[LDA] La3ScO (space group Pm-3m) (remark: without LO-TO splitting): top optical phonon = 342 cm-1
[r2SCAN] Cd2Sn2SSe2Te (space group Pmm2), keeping the Sn2Pb2SSe2Te lattice: mean distance to the nearest neighbour = 2.822 Å, mean distance from the Cd site to its 6 nearest neighbours = 3.130 Å